DFT results

compound & system & method & remark & result \\
\hline
O vacancy in the vicinity of the a-InGa$_{3}$Zn$_{2}$O$_{8}$/a-HfO$_{2}$ interface & d = 6.3 Å from interface 1 into a-InGa$_{3}$Zn$_{2}$O$_{8}$, first shell 2 Ga / 1 In & TASK & one site in one model; a nearby site is lower; a lower state of another sort isn't counted; a lower structure may be missing; the same calculation in HSE06 missed its lab check & E(+2/0) − E$_{V}$, with E$_{V}$ of amorphous InGa$_{3}$Zn$_{2}$O$_{8}$ 1.38 eV \\
interstitial H near the a-Al$_{2}$O$_{3}$/a-InGa$_{3}$Zn$_{2}$O$_{8}$ interface & site in a-InGa$_{3}$Zn$_{2}$O$_{8}$ at 0.6 Å from interface no. 1, bound to 1 O in the +1 state and to 1 Zn in the -1 state & TASK & one site in one model; a metastable level in HSE06; the glass itself may hold the carrier; the same calculation in HSE06 missed its lab check & E(0/-1) − E$_{V}$, with E$_{V}$ of amorphous InGa$_{3}$Zn$_{2}$O$_{8}$ 0.66 eV \\